Calculated properties

the Σ49 (853)[-111] symmetric tilt grain boundary in diamond-cubic Si was studied in HSE06 (remark: from thin grains and few k-points, so it can be tenths of an eV off; a lower structure may exist; may depend on the cell's size), where its computed band gap equals 1.38 eV, its topmost occupied level with respect to the bulk VBM equals -0.09 eV and its lowest unoccupied level relative to the bulk conduction band minimum equals 0.15 eV.